First-principles data

Compound & System & Theory & Remark & Result \\
\hline
gaseous BH2(PMe3) & name: dihydrido(trimethylphosphine)boron & ωB97M-V//ωB97X-D3(BJ) & not checked against measurements & adiabatic ionization energy 5.76 eV \\
the reaction Cu(dmap)* + H* → Cu* + Hdmap* on Al-terminated θ-CuAl2(001) & Hdmap: 1-dimethylamino-2-propanol, dmap: 1-dimethylamino-2-propoxide & r²SCAN+rVV10//rev-vdW-DF2 & this method puts whole depositions too far uphill; the surface itself rearranges & energy change of the surface reaction, each species adsorbed on its own 1.19 eV \\
wurtzite-type AlN with magnesium substituted on 16.7% and tantalum on 8.33% of the cation sites & (0001)-oriented film at 0% biaxial strain, single Al$_{36}$Mg$_{8}$Ta$_{4}$N$_{48}$ special quasirandom structure & PBEsol & not checked against measurements & c-axis longitudinal speed of sound under open-circuit conditions 8.60 km s⁻¹ \\
180° domain wall on the (100) plane of Pca2_1 HfO$_{2}$ & with the tetragonal pattern reversed and the polar layers in register, at +1% biaxial strain across the polar axis & LDA on r²SCAN+rVV10 geometries & not checked against measurements & σ$_{DW}$ 288.5 mJ/m²; barrier for the whole wall to move one step with oxygen crossing the cation plane 33.9 mJ/m² \\
amorphous Al$_{2}$O$_{3}$ with 7.2 OH per 100 Å² of surface & MoO2Cl2 adsorbed on a full inhibitor layer of isopropanol (bound by iPrOH + OH* → C3H7O* + H2O; 3.6 per nm²), less one molecule per cell,, cell footprint 1.11 nm² & transition-state theory on HSE06-D3(BJ)//r²SCAN+rVV10 & not checked against measurements; one patch of a glass that a learned potential made; the slab has a lower form; with estimated vibrations & Arrhenius E$_{des}$ for intact molecular desorption at 400 °C 1.32 eV; decadic logarithm of the molecular desorption rate constant in s⁻¹ at 250 °C 5.2; decadic logarithm of the molecular desorption rate constant in s⁻¹ at 400 °C 8.1; decadic logarithm of the molecular desorption rate constant in s⁻¹ at 550 °C 9.9 \\
TiBr4 + AlCl3 → TiBr3Cl + AlBrCl2 (gas-phase ligand exchange) & - & collision-limit rate theory on ωB97M-V//ωB97X-D3(BJ) & not checked against measurements; no saddle was found, and the real rate may be far lower & log10 k$_{∞}$ at 100 °C (upper limit, k$_{∞}$ in cm³ molecule⁻¹ s⁻¹) -9.7; log10 k$_{∞}$ at 200 °C (upper limit, k$_{∞}$ in cm³ molecule⁻¹ s⁻¹) -9.6; log10 k$_{∞}$ at 300 °C (upper limit, k$_{∞}$ in cm³ molecule⁻¹ s⁻¹) -9.6; log10 k$_{∞}$ at 400 °C (upper limit, k$_{∞}$ in cm³ molecule⁻¹ s⁻¹) -9.5 \\
aqueous-phase conversion of [Ru(H$_{2}$O)$_{6}$]³⁺ to [Ru(C$_{2}$H$_{7}$NO)(H$_{2}$O)$_{4}$]³⁺ by uptake of neutral C$_{2}$H$_{7}$NO and loss of 2 H$_{2}$O & ligand, in any protonation state: ethanolamine & PBE0-D3(BJ)/SMD//B3LYP-D4 with no outer waters & the same calculation in ωB97M-V/SMD missed its lab check; the method's mean absolute error on like measurements is 8.8 log units & log K for binding at 25 °C 16.8 \\
atomic boron occupying a subsurface interstice of cobalt/silicon-terminated CoSi(100) & areal boron concentration 1.3 nm⁻², lowest-energy configuration with the atom 2.15–4.3 Å below the surface & r²SCAN+rVV10 on rescaled rev-vdW-DF2 geometries & the same calculation in rev-vdW-DF2 missed its lab check on pure metals; the slab may have a lower magnetic state; metastable, as a structure with a displaced host atom lies lower; reference state: run without spin, though it may be magnetic & ΔE relative to on-surface B 1.27 eV \\
subsurface interstitial B under the Ta(110) surface & 1.6 B atoms/nm², most stable site 2.15 to 4.3 Å deep & rev-vdW-DF2 & - & vibrational wavenumber of B in the frozen host (lowest of its three modes) 574 cm⁻¹; frequency ν of the second stiffest of the three localized B modes with the host held fixed 584 cm⁻¹; largest of the three boron vibration frequencies in the rigid-lattice approximation 815 cm⁻¹ \\
the gas-phase dissociative ionization e⁻ + ZnMe(vinyl) → ZnMe + C2H3⁺ + 2 e⁻ & - & CCSD(T)//ωB97X-D3(BJ) & not checked against measurements & 0 K thermochemical limit for the reaction 12.22 eV \\
amorphous form of InGaZnO$_{4}$ & Zn atom (bonded to 5 O; 3.70 Å from the defect) at an O vacancy holding one H (charge +1; as H on metal; the missing O was bonded to 3 In and 1 Ga; nearest metals In at 2.1 Å, In at 2.2 Å, Ga at 2.3 Å, In at 2.3 Å and Ga at 3.3 Å) & r²SCAN & not checked against measurements; a learned potential made the glass; without the cell's charged background, about 0.2 eV higher per unit of positive charge; with the core hole its sign may differ & initial-state Zn 1s binding energy relative to the average for zinc in the defect-free film 0.19 eV; initial-state chemical shift of the Zn 1s XPS binding energy from the same atom's defect-free value -0.07 eV \\
In-Ga-O in the amorphous phase (In:Ga at. ratio 1:1) & O atom (neighbours In at 2.14 Å (which has 5 O), In at 2.19 Å (6 O), In at 2.23 Å (6 O), In at 2.26 Å (6 O); 2.36 Å from the defect) at an O vacancy (charge +2; the missing O was bonded to 2 In and 1 Ga; nearest metals In at 2.1 Å, Ga at 2.5 Å, In at 2.6 Å, In at 3.2 Å and In at 3.3 Å), 1 eV line broadening, absolute energy scale set by the measured peak of ZnO & r²SCAN with half a core hole & such values missed their lab check; a learned potential made the glass; includes a lasting rearrangement of the glass & O K-edge onset energy (σ = 0.25 Mb) 531.34 eV; absorption-weighted mean photon energy ⟨E⟩ at the O K edge from 528 to 548 eV 538.25 eV; O K-edge XAS peak position (1st of 3 peaks) 533.7 eV; energy of the 2nd of 3 maxima in the oxygen K-edge X-ray absorption spectrum 537.8 eV; O K-edge absorption peak energy (3rd of 3 peaks) 541.6 eV \\
bare Mo(211) surface & recoil ejection of Mo from the surface, Mo PKA (outermost, 8 Mo–Mo bonds to the surface), E$_{PKA}$ = 7.444 eV at 0° to the outward normal, 0.97 nm² cell, 0 K, 1 trajectory & r²SCAN molecular dynamics & - & normal kinetic energy of the Mo atom at 160.73 fs 0.72 eV; normal kinetic energy of the Mo atom at 208.73 fs 0.52 eV \\
all-amorphous HfO$_{2}$-on-SiO$_{2}$ stack & O atom (bonded to 4 Hf at 2.17 to 2.27 Å; 2.0 Å into the amorphous HfO2 from the interface) in a stack & HSE06 & one small model of the interface & ground-state O partial charge from intrinsic atomic orbitals -0.81 e \\
W_2 on β-Mo$_{2}$N-structured tetragonal W$_{2}$N(001), bare surface & most stable cluster geometry obtained, surface reaction not included & RPBE & the same calculation in r2SCAN+rVV10 missed its lab check; rests on an intact structure that is metastable against reacting with the surface; the surface is metastable, as it has a lower form & energy gain per atom on clustering of isolated adatoms (positive if clustering is favourable) 0.18 eV; E$_{detach}$ (one atom to an isolated adatom) 0.36 eV; energy per atom relative to the bulk metal 2.31 eV; per-atom atomization energy of the supported cluster, to free atoms and the bare surface 5.34 eV \\
gaseous TiCl4 & - & PBE0-D3(BJ) & - & electric dipole moment 0.00 D; HOMO eigenvalue -9.63 eV; calculated frontier orbital energy gap 5.93 eV; zero-point energy (ZPE) 15.2 kJ/mol; S°(298 K) 351 J/(mol K) \\